{"compound": "AuGe3Te4", "space_group": "Amm2, No. 38", "method": "r2SCAN+rVV10", "bandwidth of hyperbolic dispersion [eV]": 0.00, "mean interband ε″ (800–2500 nm)": 72}
{"compound": "SrAg6In6", "space_group": "Immm", "method": "r2SCAN", "bandwidth of hyperbolic dispersion [eV]": 0.00, "mean interband ε″ (800–2500 nm)": 59}
{"compound": "Hf3Pd", "space_group": "P4/mmm, No. 123", "method": "r2SCAN", "bandwidth of hyperbolic dispersion [eV]": 0.00, "mean interband ε″ (800–2500 nm)": 41}
{"compound": "Ta5Nb4Ir", "space_group": "P4/mmm, No. 123", "method": "r2SCAN", "bandwidth of hyperbolic dispersion [eV]": 0.00, "mean interband ε″ (800–2500 nm)": 47}
{"compound": "Y4Se2S", "space_group": "R-3m, No. 166", "method": "r2SCAN+rVV10", "bandwidth of hyperbolic dispersion [eV]": 0.00, "mean interband ε″ (800–2500 nm)": 28}
{"compound": "PdInGa3", "space_group": "P2_1/m, No. 11", "method": "r2SCAN", "bandwidth of hyperbolic dispersion [eV]": 0.00, "mean interband ε″ (800–2500 nm)": 69}
{"compound": "Sr2ScAu4Ga3", "space_group": "P-4m2, No. 115", "method": "r2SCAN", "bandwidth of hyperbolic dispersion [eV]": 0.00, "mean interband ε″ (800–2500 nm)": 40}
{"compound": "Ba3In", "space_group": "P63/mmc", "method": "r2SCAN", "bandwidth of hyperbolic dispersion [eV]": 0.00, "mean interband ε″ (800–2500 nm)": 30}
{"compound": "Y2Te5", "space_group": "Cmcm, No. 63", "method": "r2SCAN+rVV10", "bandwidth of hyperbolic dispersion [eV]": 1.74, "mean interband ε″ (800–2500 nm)": 10}
{"compound": "Ca4PdZn3", "space_group": "Pmm2, No. 25", "method": "r2SCAN", "bandwidth of hyperbolic dispersion [eV]": 0.00, "mean interband ε″ (800–2500 nm)": 32}
{"compound": "Mg2InBi2", "space_group": "P4/mbm", "method": "r2SCAN+rVV10", "bandwidth of hyperbolic dispersion [eV]": 0.00, "mean interband ε″ (800–2500 nm)": 33}
{"compound": "MgAg2Zn6", "space_group": "Immm, No. 71", "method": "r2SCAN", "bandwidth of hyperbolic dispersion [eV]": 0.00, "mean interband ε″ (800–2500 nm)": 39}
{"compound": "Ag5MgS4", "space_group": "Immm, No. 71", "method": "r2SCAN", "bandwidth of hyperbolic dispersion [eV]": 0.23, "mean interband ε″ (800–2500 nm)": 4.5}
{"compound": "Ga3Al11", "space_group": "Immm", "method": "r2SCAN", "bandwidth of hyperbolic dispersion [eV]": 0.00, "mean interband ε″ (800–2500 nm)": 120}
{"compound": "Fe5Co3", "space_group": "P4/mmm, No. 123", "method": "r2SCAN", "bandwidth of hyperbolic dispersion [eV]": 0.00, "mean interband ε″ (800–2500 nm)": 26}
{"compound": "LaNi3Zn2", "space_group": "P6/mmm, No. 191", "method": "r2SCAN", "bandwidth of hyperbolic dispersion [eV]": 0.00, "mean interband ε″ (800–2500 nm)": 44}
{"compound": "ZrAuZn", "space_group": "P-6m2", "method": "r2SCAN", "bandwidth of hyperbolic dispersion [eV]": 0.00, "mean interband ε″ (800–2500 nm)": 33}
{"compound": "Ca2Au3Ga", "space_group": "Cm, No. 8", "method": "r2SCAN", "bandwidth of hyperbolic dispersion [eV]": 0.00, "mean interband ε″ (800–2500 nm)": 40}
{"compound": "CaNiSn4", "space_group": "Cmcm", "method": "r2SCAN", "bandwidth of hyperbolic dispersion [eV]": 0.00, "mean interband ε″ (800–2500 nm)": 43}
{"compound": "ScAgBi2", "space_group": "P4/mmm, No. 123", "method": "r2SCAN", "bandwidth of hyperbolic dispersion [eV]": 0.00, "mean interband ε″ (800–2500 nm)": 27}
{"compound": "Sr2MgCu2", "space_group": "Immm, No. 71", "method": "r2SCAN", "bandwidth of hyperbolic dispersion [eV]": 0.00, "mean interband ε″ (800–2500 nm)": 35}
{"compound": "Sr6PtAg5", "space_group": "Cmmm, No. 65", "method": "r2SCAN", "bandwidth of hyperbolic dispersion [eV]": 0.00, "mean interband ε″ (800–2500 nm)": 4.6}
{"compound": "La2Ag4ZnAl3", "space_group": "P-4m2, No. 115", "method": "r2SCAN", "bandwidth of hyperbolic dispersion [eV]": 0.00, "mean interband ε″ (800–2500 nm)": 34}
{"compound": "Y2Pd4SnGe3", "space_group": "P-4m2, No. 115", "method": "r2SCAN", "bandwidth of hyperbolic dispersion [eV]": 0.00, "mean interband ε″ (800–2500 nm)": 25}